r2SCAN on r2SCAN+rVV10 geometries gives a surface O atom (bonded to H and Al, and to Al of the adsorbate; 0.5 Å below the adsorbate-free surface's top heavy atom) beside intact adsorbed AlMeCl2 on amorphous Al2O3 surface at a coverage of 7.2 OH per nm² (θ = 0.90 nm⁻²) (remark: one small patch, and a learned potential made the glass; the surface is metastable, as it has a lower form) a Bader charge of O (ground state) of -1.51 e and a Bader charge of O (with the core hole, counting its charge) of -0.91 e.

r2SCAN meta-GGA gives a defect pair of an aluminum atom occupying a zirconium lattice site and a vacancy on the oxygen sublattice (Al(Zr)–V(O)) in monoclinic ZrO2 (#14) (charge +1, on the O site with 3 Zr at 2.05 to 2.16 Å, atom: O with 1 Al at 1.92 Å and 2 Zr at 2.05 to 2.09 Å, 1.9 Å from the defect) a Bader charge of O (ground state) of -1.41 e and a change in the Bader charge of O (from the perfect crystal) of -0.11 e.

r2SCAN on r2SCAN+rVV10 geometries predicts that an O atom (in C10H25HfN2O; bonded to C and Hf; accepting an H bond from O) of the adsorbed product of the step O-Hf(NEtMe)3* + tBuOH → O-Hf(NEtMe)2(OtBu)* + HNEtMe (earlier: Hf(NEtMe)4 binds at O-H and loses NEtMe as HNEtMe) on α-cristobalite SiO2(101) surface with 4.9 single silanol groups per nm² (θ = 0.61 nm⁻²) (remark: the product may have lower forms) has a Bader charge of O (ground state) of -1.22 e, a Bader charge of O (with the core hole, counting its charge) of -0.72 e and an adsorbate's gain of Bader electrons with the core hole (which overstates the charge transfer) of 0.13.

r2SCAN on r2SCAN+rVV10 geometries predicts that an O atom (in ClMoO2; bonded to Mo) of reacted MoO2Cl2 (split into ClMoO2 (on Ga and O) and Cl (on Zn)) on bare, unpassivated amorphous InGaZnO4 (θ = 0.86 nm⁻²) (remark: one small patch, and a learned potential made the glass; other products may be lower) has a Bader charge of O (ground state) of -0.74 e.

r2SCAN meta-GGA predicts that Zn on Hf's site in HfZrO4 (Pc) (polar orthorhombic phase, Hf and Zr in alternate (001) planes, charge -2, atom: O with 2 Zr at 2.07 to 2.20 Å, 1 Hf at 2.13 Å and 1 Zn at 2.42 Å, 2.4 Å from the defect) has a Bader charge of O (ground state) of -1.33 e and a change in the Bader charge of O (from the perfect crystal) of 0.02 e.

r2SCAN on r2SCAN+rVV10 geometries gives an O atom (in C4O4W; bonded to C) of the adsorbed product of the step W(CO)5* → W(CO)4* + CO* (earlier: W(CO)6 dissociates at its bond to CO) on Mo(110) (clean surface) (θ = 0.89 nm⁻²) (remark: the product may have lower forms; a charge-transfer final state, so the main line may lie higher) a Bader charge of O (with the core hole, counting its charge) of -0.73 e and an adsorbate's gain of Bader electrons with the core hole (which overstates the charge transfer) of 0.94.

r2SCAN meta-GGA predicts that a sodium atom occupying a gallium lattice site (Na(Ga)) in monoclinic Ga2O3 (defect charge -2, Ga site with CN = 6, host d(Ga–O) = 1.94–2.07 Å) has a Bader charge of O (one atom 2.1 Å from the defect's centre) of -1.30 e, a Bader charge of O (mean over 3 atoms 2.2 Å from the defect's centre) of -1.31 e, a Bader charge of O (mean over 2 atoms 2.3 Å from the defect's centre) of -1.31 e, a Bader charge of Ga (mean over 2 atoms 3.0 Å from the defect's centre) of 1.99 e, a Bader charge of Ga (mean over 2 atoms 3.1 Å from the defect's centre) of 2.00 e and a Bader charge of Ga (one atom 3.2 Å from the defect's centre) of 1.91 e.

r2SCAN meta-GGA predicts that one additional O atom incorporated in an amorphous Ti35Al15N50 matrix (in one cell, at the most stable site, with nearby atoms Al 1.81, Ti 1.96, Ti 2.22, Ti 2.31 Å away) (remark: a learned potential made the glass) has a Bader charge of O of -1.44 e, a rough partial volume of O of 4.8 Å³, a change in the cell's magnetic moment on adding O of -1.63 μB and a largest displacement of a host atom (one of Ti) of 0.31 Å.